Calculated properties

CuNi₃ [Pm3̄m, #221], at 8 gigapascals; GGA-PBE; minimum optical phonon frequency ω_min at the Γ point (imaginary modes negative) 234.9 cm⁻¹
As₄Ge₃ [P6₃/m, #176]; GGA-PBE; minimum optical phonon frequency ω_min at the Γ point (imaginary modes negative) -106.5 cm⁻¹
CdPbSc₄ [P6̄m2, #187]; SevenNet-0 (machine-learned potential); minimum optical phonon frequency ω_min at the Γ point (imaginary modes negative) 26.41 cm⁻¹
Ni2PCl [P-4m2], +2% biaxial strain in the (001) plane; GGA-PBE; minimum optical phonon frequency ω_min at the Γ point (imaginary modes negative) 109.0 cm⁻¹
Br₈Cl₂Pb₅ [P4/n, #85], at the lattice parameters of Ba₅Cl₂Br₈; PET-MAD-S 1.6 (machine-learned potential); minimum optical phonon frequency ω_min at the Γ point (imaginary modes negative) -44.11 cm⁻¹
tetrataenite (FeNi), +5.4% [110]/[001] shear strain; GGA-PBEsol; minimum optical phonon frequency ω_min at the Γ point (imaginary modes negative) 201.1 cm⁻¹
ferroelectric LiNbO₃ [R3c, #161], uniaxial strain ε = -1% along [112̄0]; GGA-PBE; minimum optical phonon frequency ω_min at the Γ point (imaginary modes negative) 143.5 cm⁻¹
SiO2 [I41/amd], -2.4% uniaxial strain along [100]; BKS (force field); minimum optical phonon frequency ω_min at the Γ point (imaginary modes negative) 385.9 cm⁻¹